{"formula": "tetragonal Ir6CrMo", "sg": "No. 123", "case": "uniaxial [100] strain of -3%", "xc": "PET-OMat-S (machine-learned potential)", "E_strain [meV/atom]": 22.77, "σ_uniaxial (tensile > 0) [GPa]": -17.61}
{"formula": "rhombohedral GaIn2Sc2N5", "sg": "No. 160", "case": "at p = 5 GPa", "xc": "DFT-PBEsol", "conduction-band effective mass [m_0]": 0.47}
{"formula": "orthorhombic In2Sb2B3N7", "sg": "No. 44", "xc": "DFT-PBEsol", "volume per atom [Å³ per atom]": 11.2}
{"formula": "orthorhombic NiInLi2F8", "sg": "No. 65", "case": "at p = 3 GPa", "xc": "DFT-PBEsol", "net spin moment [μB/atom]": 0.08}
{"formula": "orthorhombic Sc6TeSe", "sg": "No. 38", "case": "(001) in-plane biaxial strain of +2%", "xc": "DFT-HSE06", "E_strain [meV/atom]": 8.594, "mean in-plane stress (negative in compression) [GPa]": 2.842}
{"formula": "HfTi3Sn2", "sg": "P-3m1", "case": "P-3m1 order with 57% unlike pairs", "xc": "PET-MAD-S 1.6 (machine-learned potential)", "relative energy vs. P-6m2 ordering [meV/atom]": -73.78}
{"formula": "trigonal MoNaRbF6", "sg": "No. 149", "xc": "DFT-PBEsol", "volume per atom [Å³ per atom]": 18.7}
{"formula": "monoclinic In5Te6", "sg": "No. 12", "case": "(010) in-plane biaxial strain of -3%", "xc": "v2-sregTM", "density of states N(E) averaged over approximately EF ± 0.4 eV [states/eV per atom]": 0.297}
{"formula": "rhombohedral Zn4BeSe4Te", "sg": "No. 160", "xc": "DFT-PBEsol", "volume per atom [Å³ per atom]": 22.3}
{"formula": "orthorhombic Au6LuY", "sg": "No. 25", "xc": "r2SCAN-L", "density of states N(E) averaged over approximately EF ± 0.2 eV [states/eV per atom]": 0.331}
{"formula": "cubic AlAuPdHf", "sg": "No. 216", "xc": "MS-PBEl", "density of states N(E) averaged over approximately EF ± 0.2 eV [states/eV per atom]": 0.432, "average Fermi velocity [10⁵ m/s]": 6.246}
{"formula": "cubic BaKSb", "sg": "No. 216", "xc": "SOGGA", "volume per atom [Å³ per atom]": 44.6}